First-principles data

MgSc2Br6 (C2/m), neutral Sc vacancy, 27-atom cell
functional: r2SCAN+D3(BJ)
density of electronic states g(E) within roughly 0.4 eV on either side of the Fermi level: 0.443 states/eV per atom

orthorhombic BiY6Mg5 (Immm, no. 71), neutral Bi on the Mg site (site 1 of 3), simulation box of 24 atoms
functional: hybrid DFT (HSE06)
density of electronic states g(E) within roughly 0.4 eV on either side of the Fermi level: 0.545 states/eV per atom

tetragonal AuPtMg2Ba (I4mm, no. 107), neutral Pt on the Au site, simulation box of 25 atoms
functional: DFT-LDA
density of electronic states g(E) within roughly 0.4 eV on either side of the Fermi level: 0.397 states/eV per atom

orthorhombic RuB2 (Pmmn, no. 59), Sb substitutional on Ru, substituted fraction x = 1/8
functional: DFT-LDA
density of electronic states g(E) within roughly 0.4 eV on either side of the Fermi level: 0.328 states/eV per atom

monoclinic Ti5HfN5 (C2/m, no. 12), Zr substitutional on Ti (site 1 of 3), doped with 20% zirconium
functional: DFT (r2SCAN)
density of electronic states g(E) within roughly 0.4 eV on either side of the Fermi level: 0.425 states/eV per atom

orthorhombic Al8MoTaTi2 (Pmm2, no. 25)
functional: DFT (PBEsol)
density of electronic states g(E) within roughly 0.4 eV on either side of the Fermi level: 0.532 states/eV per atom

trigonal Mo2Ti2S7Te (P3m1, no. 156), neutral Te on the S site (site 6 of 7), simulation box of 36 atoms
functional: r2SCAN+D3(BJ)
density of electronic states g(E) within roughly 0.4 eV on either side of the Fermi level: 0.306 states/eV per atom
spin polarization P close to the Fermi level: 24.67 %
highest spin moment of any atom: 0.555 μ_B

monoclinic CuNiPd6 (C2/m, no. 12), neutral missing Pd atom (next to 3 Cu, 1 Ni and 8 Pd), simulation box of 32 atoms
functional: WC
density of electronic states g(E) within roughly 0.4 eV on either side of the Fermi level: 1.444 states/eV per atom
spin polarization P close to the Fermi level: -31.65 %
highest spin moment of any atom: 0.976 μ_B

monoclinic Ga6N3P2As (Pm, no. 6), B substitutional on Ga (site 4 of 6), substituted fraction x = 1/12
functional: r2SCAN+D3(BJ)
density of electronic states g(E) within roughly 0.4 eV on either side of the Fermi level: 0.028 states/eV per atom

monoclinic SnTiHf2Te6S2 (P2/m, no. 10)
functional: rev-vdW-DF2
density of electronic states g(E) within roughly 0.4 eV on either side of the Fermi level: 0.417 states/eV per atom
mixing energy relative to Hf2TiSnS8 and Hf2TiSnTe8 in the P2/m structure: 5.639 meV/atom

monoclinic VTi3O8 (P2/m, no. 10)
functional: DFT (PBEsol)
density of electronic states g(E) within roughly 0.4 eV on either side of the Fermi level: 0.262 states/eV per atom
spin polarization P close to the Fermi level: 84.38 %
highest spin moment of any atom: 0.789 μ_B

BaLa3In2 (Pmc21), Sn substituting for In (10-fold site), 1 in 8
functional: DFT (PBEsol)
density of electronic states g(E) within roughly 0.4 eV on either side of the Fermi level: 1.079 states/eV per atom

hexagonal InPdPtY (P63mc, no. 186), Sr substitutional on Y, substituted fraction x = 1/8
functional: DFT (r2SCAN)
density of electronic states g(E) within roughly 0.4 eV on either side of the Fermi level: 0.501 states/eV per atom

tetragonal FeMoV2 (P4/mmm, no. 123), neutral missing vanadium atom, simulation box of 32 atoms
functional: hybrid DFT (HSE06)
density of electronic states g(E) within roughly 0.4 eV on either side of the Fermi level: 0.390 states/eV per atom

trigonal Al3Cu2 (P-3m1, no. 164), Be substitutional on Cu, substituted fraction x = 1/12
functional: DFT (PBEsol)
density of electronic states g(E) within roughly 0.4 eV on either side of the Fermi level: 0.282 states/eV per atom

rhombohedral Al2Co3Mo3 (R32, no. 155), Si substitutional on Al, substituted fraction x = 1/8
functional: DFT (r2SCAN)
density of electronic states g(E) within roughly 0.4 eV on either side of the Fermi level: 0.861 states/eV per atom

tetragonal TcNa4O5 (I4, no. 79), neutral missing O atom (5-fold site), simulation box of 30 atoms
functional: DFT (PBEsol)
density of electronic states g(E) within roughly 0.4 eV on either side of the Fermi level: 0.545 states/eV per atom

tetragonal Co2CaSiGe (I4mm, no. 107)
functional: hybrid DFT (HSE06)
density of electronic states g(E) within roughly 0.4 eV on either side of the Fermi level: 0.245 states/eV per atom

Pd3In (Pm-3m), Re substituting for Pd, 1 in 24
functional: HISS
density of electronic states g(E) within roughly 0.4 eV on either side of the Fermi level: 0.359 states/eV per atom

tetragonal Mo5VTi2 (I4/mmm, no. 139)
functional: DFT (r2SCAN)
density of electronic states g(E) within roughly 0.4 eV on either side of the Fermi level: 1.022 states/eV per atom

tetragonal YCaSe2 (P4/mmm, no. 123), Na substitutional on Ca, substituted fraction x = 1/8
functional: hybrid DFT (HSE06)
density of electronic states g(E) within roughly 0.4 eV on either side of the Fermi level: 0.238 states/eV per atom

IrPtCuAl (F-43m), Pd substituting for Pt, 1 in 8
functional: r2SCAN+rVV10
density of electronic states g(E) within roughly 0.4 eV on either side of the Fermi level: 0.376 states/eV per atom

cubic Ir7Sc4Ge6 (Im-3m, no. 229)
functional: M06-SX
density of electronic states g(E) within roughly 0.4 eV on either side of the Fermi level: 0.285 states/eV per atom

cubic Pb3CdS4 (Pm-3m, no. 221)
functional: SCAN+rVV10
density of electronic states g(E) within roughly 0.4 eV on either side of the Fermi level: 0.088 states/eV per atom